First-principles data

TiV3O8 [C2/m], +0.75% shear strain between [100] and [010] by PBEsol -> magnetic moment 0.25 μB per atom
Ag2SnCl6 [P4/mnc] by PBE -> electron effective mass m* 0.45 m_e
N2 Zn1 Zr1 [Ima2, No. 46] by PBEsol -> electron effective mass m* 0.89 m_e
In1 P1 by PBE+SOC -> electron effective mass m* 0.04 m_e [measured: electron mass 0.077 m_e (at Γ)]
Ag1 Cu1 O6 V2 [Cmcm, No. 63] by PBE+U -> unit-cell edge length a 7.411 Å, length of lattice vector b 7.683 Å, c 7.398 Å
Ag1 Cl6 Cr1 Cs2 [P-3m1, No. 164], -1% uniaxial strain along [11-20] by LDA -> volume per atom 25.5 Å3/atom
Al1 B1 N2 [P3m1, No. 156], -1% biaxial strain in the (0001) plane by HSE06@PBE -> theoretical lowest direct bandgap 6.631 eV
Ge1 Si2 [Cm, No. 8], -0.75% uniaxial strain along [001] by LDA (remark: doubtful) -> electron effective mass m* 0.21 m_e
Bi1 Na6 Sb1 [P-6m2, No. 187], +1% uniaxial strain along [1-100], other dimensions held by PBE -> avg. NN distance r_NN 3.164 Å, minimum first-shell distance around Na 3.144 Å, maximum distance from Na to its first-shell neighbors 3.576 Å
As1 Ga1 In1 N1 [R3m, No. 160], at 4 GPa by PBE -> volume per atom 18.8 Å3/atom
Bi1 Ni2 Sn1 [P-6m2, No. 187] by PBEsol -> volume per atom 17.7 Å3/atom
Co1 H3 Zr1 [Cmcm, No. 63] by SevenNet-l3i5 (machine-learned potential) -> E_form -0.40 eV atom⁻¹
Al1 Cu2 In1 O4 [P-3m1, No. 164] by SevenNet-0 (machine-learned potential) (remark: without LO-TO splitting) -> highest optical phonon frequency at Γ 741 1/cm
Cr1 Ga4 [C2/m, No. 12], -1% biaxial strain in the (001) plane by PBE -> electronic DOS in a window of about ±0.4 eV centered on the Fermi energy 0.482 states/eV per atom, maximum atom-resolved spin moment 2.316 Bohr magnetons, strain-induced change in total energy 1.285 meV/atom, average of the two in-plane principal stresses (tension taken as positive) -1.254 GPa
Al1 Ga1 P2 [P3m1, No. 156], +1% uniaxial strain along [0001], other dimensions held by r2SCAN -> electron effective mass m* 0.29 m_e
Ga3As2Bi [I-4m2] by PBE -> density ρ 5.865 g cm⁻³, avg. NN distance r_NN 2.564 Å, unit-cell edge length a 4.233 Å, c 17.95 Å, ⟨d_NN⟩ (As site, 4-fold coordination) 2.534 Å